Simulation summary

Crystal; Space group; Case; Method; Result
Ca2Rh3In; R-3m, #166; -; a learned potential, harmonic, on a structure that the potential relaxed and DFT didn't; "lowest optical phonon at Γ (negative if imaginary) by a learned potential 83 cm⁻¹; highest phonon at Γ without the LO shift by a learned potential 264 cm⁻¹; lowest phonon among the waves that double the cell (negative if imaginary) by a learned potential 64 cm⁻¹; most imaginary phonon (negative, or 0 if there is none) by a learned potential 0 cm⁻¹; top of the phonon spectrum by a learned potential 264 cm⁻¹; mean phonon frequency by a learned potential 143 cm⁻¹"
Sr4Ga11Si12; Pm-3n, #223; element: Sr; a learned potential, harmonic, on a structure that the potential relaxed and DFT didn't; "lowest optical phonon at Γ (negative if imaginary) by a learned potential 28 cm⁻¹; highest phonon at Γ without the LO shift by a learned potential 422 cm⁻¹; lowest phonon among the waves that double the cell (negative if imaginary) by a learned potential 22 cm⁻¹; most imaginary phonon (negative, or 0 if there is none) by a learned potential 0 cm⁻¹; top of the phonon spectrum by a learned potential 423 cm⁻¹; mean phonon frequency by a learned potential 190 cm⁻¹"
NiIrSi; P63/mmc; -; a learned potential, harmonic, on a structure that the potential relaxed and DFT didn't; "lowest optical phonon at Γ (negative if imaginary) by a learned potential -109 cm⁻¹; highest phonon at Γ without the LO shift by a learned potential 398 cm⁻¹; lowest phonon among the waves that double the cell (negative if imaginary) by a learned potential -81 cm⁻¹; most imaginary phonon (negative, or 0 if there is none) by a learned potential -109 cm⁻¹; top of the phonon spectrum by a learned potential 398 cm⁻¹"
BaNi2Si2; I4/mmm, #139; -; a learned potential, harmonic, on a structure that the potential relaxed and DFT didn't; "lowest optical phonon at Γ (negative if imaginary) by a learned potential 71 cm⁻¹; highest phonon at Γ without the LO shift by a learned potential 364 cm⁻¹; lowest phonon among the waves that double the cell (negative if imaginary) by a learned potential -42 cm⁻¹; most imaginary phonon (negative, or 0 if there is none) by a learned potential -42 cm⁻¹; top of the phonon spectrum by a learned potential 364 cm⁻¹"
ScMo2C2H; Imm2, #44; -; a learned potential, harmonic, on a structure that the potential relaxed and DFT didn't; "lowest optical phonon at Γ (negative if imaginary) by a learned potential 195 cm⁻¹; highest phonon at Γ without the LO shift by a learned potential 1127 cm⁻¹; lowest phonon among the waves that double the cell (negative if imaginary) by a learned potential 71 cm⁻¹; most imaginary phonon (negative, or 0 if there is none) by a learned potential 0 cm⁻¹; top of the phonon spectrum by a learned potential 1133 cm⁻¹; mean phonon frequency by a learned potential 471 cm⁻¹"
Ir2OsTe6; Pnma, #62; element: Te; a learned potential, harmonic, on a structure that the potential relaxed and DFT didn't; "lowest optical phonon at Γ (negative if imaginary) by a learned potential 19 cm⁻¹; highest phonon at Γ without the LO shift by a learned potential 226 cm⁻¹; lowest phonon among the waves that double the cell (negative if imaginary) by a learned potential 11 cm⁻¹; most imaginary phonon (negative, or 0 if there is none) by a learned potential 0 cm⁻¹; top of the phonon spectrum by a learned potential 232 cm⁻¹; mean phonon frequency by a learned potential 152 cm⁻¹"
aluminium orthovanadate; P3121, #152; element: V; a learned potential, harmonic, on a structure that the potential relaxed and DFT didn't; "lowest optical phonon at Γ (negative if imaginary) by a learned potential 33 cm⁻¹; highest phonon at Γ without the LO shift by a learned potential 1042 cm⁻¹; lowest phonon among the waves that double the cell (negative if imaginary) by a learned potential 29 cm⁻¹; most imaginary phonon (negative, or 0 if there is none) by a learned potential 0 cm⁻¹; top of the phonon spectrum by a learned potential 1054 cm⁻¹; mean phonon frequency by a learned potential 456 cm⁻¹"
Sm4Ni2HfTiO12; P21/m; -; a learned potential, harmonic, on a structure that the potential relaxed and DFT didn't; "lowest optical phonon at Γ (negative if imaginary) by a learned potential 58 cm⁻¹; highest phonon at Γ without the LO shift by a learned potential 772 cm⁻¹; lowest phonon among the waves that double the cell (negative if imaginary) by a learned potential 40 cm⁻¹; most imaginary phonon (negative, or 0 if there is none) by a learned potential 0 cm⁻¹; top of the phonon spectrum by a learned potential 773 cm⁻¹; mean phonon frequency by a learned potential 320 cm⁻¹"
CrNbO4; Cmm2; -; a learned potential, harmonic, on a structure that the potential relaxed and DFT didn't; "lowest optical phonon at Γ (negative if imaginary) by a learned potential 139 cm⁻¹; highest phonon at Γ without the LO shift by a learned potential 836 cm⁻¹; lowest phonon among the waves that double the cell (negative if imaginary) by a learned potential -48 cm⁻¹; most imaginary phonon (negative, or 0 if there is none) by a learned potential -48 cm⁻¹; top of the phonon spectrum by a learned potential 840 cm⁻¹"
GaSO3Cl2F; P-1; -; a learned potential, harmonic, on a structure that the potential relaxed and DFT didn't; "lowest optical phonon at Γ (negative if imaginary) by a learned potential 29 cm⁻¹; highest phonon at Γ without the LO shift by a learned potential 1443 cm⁻¹; lowest phonon among the waves that double the cell (negative if imaginary) by a learned potential -4 cm⁻¹; top of the phonon spectrum by a learned potential 1453 cm⁻¹"
CaCoTi2O6; P42/nmc; element: Co; a learned potential, harmonic, on a structure that the potential relaxed and DFT didn't; "lowest optical phonon at Γ (negative if imaginary) by a learned potential -72 cm⁻¹; highest phonon at Γ without the LO shift by a learned potential 801 cm⁻¹; lowest phonon among the waves that double the cell (negative if imaginary) by a learned potential -60 cm⁻¹; most imaginary phonon (negative, or 0 if there is none) by a learned potential -72 cm⁻¹; top of the phonon spectrum by a learned potential 822 cm⁻¹"
La4Ga6O15; Cm, #8; -; a learned potential, harmonic, on a structure that the potential relaxed and DFT didn't; "lowest optical phonon at Γ (negative if imaginary) by a learned potential 35 cm⁻¹; highest phonon at Γ without the LO shift by a learned potential 782 cm⁻¹; lowest phonon among the waves that double the cell (negative if imaginary) by a learned potential -38 cm⁻¹; most imaginary phonon (negative, or 0 if there is none) by a learned potential -38 cm⁻¹; top of the phonon spectrum by a learned potential 787 cm⁻¹"